Computed values

With AM05, we obtain for PdAuSn (I4mm) a formation enthalpy of -0.33 eV atom⁻¹.
With PET-MAD-S 1.6 (machine-learned potential), we obtain for LiZrRhSi (F-43m) an isotropic shear modulus μ (Hill approximation) of 53.94 GPa, a Hill-averaged Young's modulus of 142.9 GPa, an elastic stiffness coefficient c11 of 180.0 GPa, an elastic stiffness coefficient c12 of 113.5 GPa, an elastic stiffness coefficient c44 of 74.64 GPa and a ν_H of 0.325.
With PBEsol+DMFT, we obtain for LaNiZnSi (R3m) a largest persistent d-electron local moment in the paramagnet of 0.045 μ_B, a maximum equal-time d-shell moment of 0.952 μ_B and a ratio of the quasiparticle effective mass to the band mass of 1.081.
Calculations on GeSi7 (Pmm2) (+1% uniaxial strain along [001]) with MACE-MPA-0 (machine-learned potential) yield a cell volume per atom of 20.8 A^3/atom.
Calculations on GaAsS4 (I-4) with MACE-MPA-0 (machine-learned potential) yield a cell volume per atom of 25.6 A^3/atom.
Calculations on Ga4AlAs5 (I-4m2) with DFT-HSE06 yield a crystallographic density D_x of 4.925 g/cm3, a mean NN distance of 2.460 angstrom, an a-axis length of 4.019 angstrom, a c-axis lattice parameter of 28.41 angstrom and a mean Al-site bond distance (CN = 4) of 2.458 angstrom.
Calculations on Hf2WN3 (Immm) (lattice fixed to that of Hf2CrN3) with DFT-PBEsol (remark: without LO-TO splitting) yield a highest Γ-point phonon frequency of 586 cm^-1.
With r2SCAN+SOC, we obtain for GaIn3As4 (P2/m) a DOS within ~0.2 eV of E_F of 0.364 states/eV per atom.
With DFT-HSE06, we obtain for Mg2InAl3O8 (R-3m) a calculated electronic band gap of 5.29 eV.
Calculations on BaRaCaWO6 (F-43m) with DFT-PBEsol (remark: without LO-TO splitting) yield a highest Γ-point phonon frequency of 822 cm^-1.
With MS0, we obtain for CaTaNO2 (P4mm) (remark: doubtful) an orientationally averaged effective hole mass (harmonic average) of 0.887 m_e.
With DFT-HSE06, we obtain for Ca4OS3 (Pmn21) (shear strain of +3.6% between the [100] and [010] directions) a mean NN distance of 2.437 angstrom, a shortest bond length from O to its first coordination sphere of 2.270 angstrom and a distance from O to its farthest first-shell neighbor of 2.344 angstrom.
Calculations on VAu4 (Fmmm) with DFT-r2SCAN yield a cell volume per atom of 16.6 A^3/atom.
Calculations on BeCaSnSiP4 (I-4) with DFT-r2SCAN yield a m_e* of 0.33 m_e.
With DFT-HSE06, we obtain for TiPdPtGa (F-43m) (lattice fixed to that of TiPdNiGa) a calculated electronic band gap of 0.00 eV.
Calculations on CsRbAs2F8 (C2) with DFT-r2SCAN (remark: without LO-TO splitting) yield a highest Γ-point phonon frequency of 647 cm^-1.